First-principles data

1. (100)-oriented ordered GaAs0.6Sb0.4 surface in I-4m2, film thickness 8.3 Å: MS-PBEl theoretical bandgap 0.66 eV [experiment: GaAs0.6Sb0.4 (alloy, F-43m): band gap 0.95 eV (298 K, E0 transition; flash-evaporated films and bulk samples, optical measurement)]
2. Hf6C5O in C2/m, neutral vacant carbon site (Va_C) (site 2 of 3), 36-atom simulation cell, with respect to the elemental phases: PET-OMat-S (machine-learned potential) energy of formation 2.19 eV
3. galena (PbS), neutral interstitial lead (Pb_i), periodic cell with 32 atoms: r²SCAN largest host-atom relaxation distance 0.491 Å
4. AuPt9Fe2 in P4/mmm, nickel replacing platinum (Ni_Pt) (site 3 of 4), 1-in-36 replacement: PBEsol mean density of states in a window of roughly ±0.4 eV centred on EF 0.938 states/eV per atom, spin polarization P close to the Fermi level -23.38 %, net magnetic moment of the simulation cell (spin only) 35.63 μ_B, largest local magnetic moment (spin contribution) 3.257 μ_B
5. (110)-oriented Pd5Hf3 surface in P4/mmm, film thickness 7.2 Å: WC (remark: doubtful: it includes the strain energy of another functional's geometry) surface energy γ 1.82 J m⁻²
6. NiMnSe2S2 in Cm: r²SCAN+rVV10 (remark: doubtful: it includes the strain energy of another functional's geometry) enthalpy of mixing ΔH_mix from the C2/m end members MnNiS4 and MnNiSe4 3.719 meV/atom
7. (100)-oriented CuRh2Mo surface in I4/mmm, film thickness 3.8 Å: r²SCAN mean nearest-neighbor separation 2.546 Å, height difference between the highest and lowest nuclei in the film 2.353 Å, shortest interatomic distance 2.523 Å
8. NbO in Pm-3m, Si substituting for Nb, 1 in 12: PBEsol+U mean density of states in a window of roughly ±0.4 eV centred on EF 0.377 states/eV per atom